With HSE06, we obtain for interstitial W in MgAl2O4 spinel in Fd-3m a dNN(W–O) at q = -2 of 2.00 Å and a dNN(W–O) at q = -3 of 2.09 Å. With HSE06, we obtain for W(Zr) in ZrHfO4 in #2 (an ordered alloy) (remark: this charge state isn't settled) a dNN(W–O) at q = -3 of 2.04 Å, an off-center distance of the W dopant, charge state -3 of 0.64 Å, a dNN(W–O) at q = -4 of 2.09 Å and an off-center distance of the W dopant, charge state -4 of 0.65 Å. With r2SCAN, we obtain for interstitial W in alpha-NbO2 in I41/a (remark: this charge state isn't settled) a dNN(W–O) at q = +4 of 2.10 Å, a dNN(W–O) at q = +2 of 2.10 Å and a dNN(W–O) at q = 0 of 2.10 Å.